Calculated properties

According to DFT (LDA), hexagonal YGaO₃ (P6₃cm, No. 185) (remark: doubtful: it includes the strain energy of another functional's geometry) has a ΔHf of -3.24 eV per atom.
According to r2SCAN+rVV10, the Al_Hg defect in tetragonal HgCr₂Se₄ (I4₁/amd, No. 141) (1 out of 4) has a DOS within ~0.4 eV of EF of 0.179 states/eV per atom, a spin polarization around the Fermi energy of 83.14 %, a M_tot per cell of 24.82 μB and a largest local magnetic moment (spin contribution) of 3.164 μB.
According to PET-MAD-S 1.6 (machine-learned potential), Y4Po3Te (Pm-3m) has a Γ-point frequency of the computational cell's topmost phonon branch of 146.9 cm⁻¹.
According to DFT-PBEsol, the Yᵢ⁰ defect in monoclinic Y₃Pt₄Ge₄ (C2/m, No. 12) (33-atom host supercell) has a DOS within ~0.4 eV of EF of 0.378 states/eV per atom.
At the WC level, monoclinic CaV₂O₆(0 1 0) (C2/c, No. 15) (t_film = 9.8 Å) shows an ionization energy of 7.65 eV.
At the DFT-PBEsol level, the Cu_Si defect in cubic In₂Si₂O₇ (Fd3̄m, No. 227) (1 out of 8) shows a theoretical largest Eg near the Fermi energy of 0.979 eV and a theoretical gap between the highest occupied and lowest unoccupied levels of 0.000 eV.
At the HISS+SOC level, monoclinic Pb₂PdCl₆(0 0 1) (P2₁/c, No. 14) (t_film = 12.1 Å) shows an ionization energy of 7.86 eV.
At the DFT-PBEsol level, the Au_Ni defect in tetragonal Hf₂ZrNi (P4/mmm, No. 123) (1 out of 8) shows a DOS within ~0.4 eV of EF of 0.895 states/eV per atom.
According to PET-OMat-S+D3(BJ) (machine-learned potential), the V_Sc⁰ defect (site 3 of 3) in monoclinic YScN₂ (C2, No. 5) (36-atom supercell, referenced to the pure elements) has a ΔEf of 8.96 eV.
At the DFT (r2SCAN) level, the V_Hf⁰ defect (next to 2 C and 1 N) in monoclinic Hf₈C₃N₂ (C2/m, No. 12) (26-atom supercell, referenced to the pure elements) shows a ΔEf of 3.67 eV.
At the hybrid DFT (HSE06) level, monoclinic Ga₅P₃Se₃ (Pm, No. 6) shows a theoretical largest Eg near the Fermi energy of 1.583 eV and a theoretical gap between the highest occupied and lowest unoccupied levels of 1.583 eV.
According to hybrid DFT (HSE06), the (010) surface of Mo3Ag (Cmmm) (4.3 Å film) has a theoretical band gap Eg of 0.00 eV.
According to hybrid DFT (HSE06), tetragonal Mg₄GaSn(1 0 1) (P4/mmm, No. 123) (t_film = 3.8 Å) (remark: doubtful: it includes the strain energy of another functional's geometry) has a surface energy γ of 0.60 J m⁻².
At the hybrid DFT (HSE06) level, the (110) surface of W4Pt5Cu (P4/mmm) (7.7 Å film) shows a DOS within ~0.2 eV of EF of 0.502 states/eV per atom.
At the DFT-PBEsol level, a (112̄0)-oriented film of ScInS₂ (~7 Å thick, indexed on the ordered crystal's axes, outermost S replaced by Te) shows a conduction band minimum below the vacuum level of 3.97 eV.
According to DFT (r2SCAN), the V_Ga⁰ defect (site 2 of 2) in orthorhombic ordered In₀.₅Ga₀.₅N (Amm2, No. 38) (32-atom supercell, referenced to the pure elements) has a ΔEf of 7.25 eV.
According to N12, NiCu5Al6 (Cmmm) has a DOS within ~0.4 eV of EF of 0.210 states/eV per atom.
At the hybrid DFT (HSE06) level, the In_Si defect (site 3 of 3) in hexagonal Mg₉Si₅ (P6₃/m, No. 176) (1 out of 10) shows a DOS within ~0.4 eV of EF of 0.125 states/eV per atom.
According to DFT-PBEsol, a (101̄0)-oriented film of SrMgGa₄ (approximately 12 Å thick, indexed in the unit cell of the ordered structure) (remark: doubtful) has a DOS within ~0.2 eV of EF of 0.395 states/eV per atom.
At the DFT-PBEsol level, tetragonal TaWMoSi₆(1 1 0) (I4mm, No. 107) (t_film = 9.1 Å) shows a work function Φ of 4.32 eV.
According to SOGGA, the B_C defect in cubic Co₃GaC (Pm3̄m, No. 221) (1 out of 7) has a DOS within ~0.4 eV of EF of 0.797 states/eV per atom.
According to DFT (r2SCAN), YScZnIn (F-43m) has a mean atomic volume of 22.6 Å3/atom.
At the hybrid DFT (HSE06) level, the V_Ce⁰ defect in tetragonal CeRu₂P₂ (I4/mmm, No. 139) (25-atom supercell, referenced to the pure elements) (remark: doubtful: it includes the strain energy of another functional's geometry) shows a ΔEf of 1.82 eV.
At the hybrid DFT (HSE06) level, the V_Ag⁰ defect (next to 2 O) in monoclinic Ag₂In₂SO₃ (Pm, No. 6) (32-atom supercell, referenced to the pure elements) (remark: doubtful: it includes the strain energy of another functional's geometry) shows a ΔEf of 0.76 eV.
According to DFT (r2SCAN), the Ta_Ti defect in LiNbO3-type MgTiO₃ (1 out of 8) has a M_tot per cell of 0.999 μB and a largest local magnetic moment (spin contribution) of 0.181 μB.
According to DFT (LDA), the V_H⁰ defect in tetragonal LiOH (P4/nmm, No. 129) (24-atom host supercell) has a M_tot per cell of 1 μB and a largest local magnetic moment (spin contribution) of 0.686 μB.
According to r2SCAN+rVV10, trigonal Hf₃NbC₂Si₂(112̄0) (P3m1, No. 156) (t_film = 8.0 Å) has a DOS within ~0.2 eV of EF of 0.385 states/eV per atom.
According to r2SCAN+rVV10, the S_Se⁰ defect (site 2 of 2) in a sheet of Zr₃S₂Se₄ (27-atom host supercell) has an ionization energy of 6.17 eV.
According to DFT-PBEsol, a (101) film of W2Mo (about 12 Å thick ({310} on the underlying cubic axes), with Cr for the outermost W) has a mean distance to the closest neighbouring atom of 2.615 angstrom, a thickness between the outermost atoms of 10.26 angstrom and a substituent–host nearest-neighbor distance in the film of 2.512 angstrom.
At the DFT-PBEsol level, hexagonal V₄N₂PAs (P6̄m2, No. 187) shows a K0 of 233 GPa.
According to DFT (LDA), trigonal SrAl₂Ge₂O₈ (P3̄, No. 147) has an electron effective mass m* of 0.43 mₑ.
At the DFT-PBEsol level, a neutral Te-on-Y antisite in Y3In3ZrTe8 (R-3m) (30-atom cell, from the pure elements) shows a ΔEf of 4.13 eV.